Calculated properties

| formula | symmetry | system | method | remark | result |
|---|---|---|---|---|---|
| gas-phase reaction In(NMe2)3 + HF → InF(NMe2)2 + HNMe2 | - | - | ωB97M(2)//PBE0-D3(BJ) | not checked against measurements | reaction enthalpy change, ΔH$_{rxn}$ (298 K) -68.2 kJ/mol |
| amorphous-phase SiO$_2$ | - | reaction Si-O + HF → Si-F + H-O of one molecule with one Si-O bond, scission of a representative 1.63 Å bond, with 4 O around the attacked silicon and 2 Si subtending 128° at the leaving oxygen | r²SCAN+rVV10 | this method missed its lab check on reaction energies; a learned potential made the glass | free energy change of the reaction at 25 °C with every gaseous species at 1 bar 0.71 eV; free energy change of the reaction at 400 °C with every gaseous species at 1 bar 1.28 eV; free energy change of the reaction at 900 °C with every gaseous species at 1 bar 2.00 eV |
| a CuInP2S6-type monolayer of CuInP2Se6 | - | relaxed from a polar start, dipole pointing up | DFT (r2SCAN) | not checked against measurements; another form is lower than the polar one | lattice constant 6.447 angstrom; thickness between the outermost atomic planes 3.51 angstrom; perpendicular 2D polarization P$_⊥$ (positive from bottom to top) 3.390 pC/m; electrostatic potential difference (top vacuum minus bottom vacuum) 0.383 V |
| Cu2O(100) with 5.6 bridging OH per nm² (a model of copper's native oxide) | - | reaction butanal → butanal* (bound by its C and its O), 1.43 nm² cell, gas at 10 Pa | transition-state theory on HSE06-D3(BJ)//r²SCAN+rVV10 | r2SCAN+rVV10 missed its lab check on sticking probabilities | E$_a$(from adsorbed state, 250 °C) in the Arrhenius rate law 1.04 eV; log10 of the surface reaction rate constant relative to the adsorbed state, k in s⁻¹, T = 250 °C 1.7; log k$_b$ (base 10, backward reaction, s⁻¹) at 250 °C 2.1; log10 of the gross forward rate per site in s⁻¹ at 250 °C, not corrected for the reverse reaction -4.5 |
| benzene adsorbed on Si(100)-(2×1), with one Cl on each dimer atom | - | molecular adsorption, coverage 0.85 nm⁻² | HSE06-D3//r²SCAN+rVV10 | not checked against measurements | adsorption energy, defined as E(adsorbate/surface) − E(surface) − E(free adsorbate) -0.33 eV |
| Si2N2O | Cmc21 | vacancy of O next to a vacancy of O, charge -1, spin 1/2, about Cs symmetry, nucleus: Si with 3 N at 1.76 to 1.80 Å and 1 Si at 2.44 Å, 2.85 Å from the atom with the most spin, mean of 2 alike | r²SCAN on HSE06 geometries | - | net unpaired spin inside the atomic Voronoi polyhedron 0.148 electrons |
| WI$_3$ surface species on an WSi$_2$(112) slab (tetragonal, Si-terminated) | - | - | rev-vdW-DF2 | this method missed its lab check on binding energies | adsorption free energy in the harmonic approximation at 200 °C and 10 Pa -4.58 eV; adsorption free energy in the harmonic approximation at 300 °C and 10 Pa -4.28 eV; adsorption free energy in the harmonic approximation at 400 °C and 10 Pa -3.98 eV |
| the gas-phase reaction Ir(allyl)(chd) → Ir(chd) + allyl | - | chd: 1,3-cyclohexadiene | ωB97M(2)//PBE0-D3(BJ) | not checked against measurements | bond dissociation enthalpy at 298 K 423.8 kJ/mol |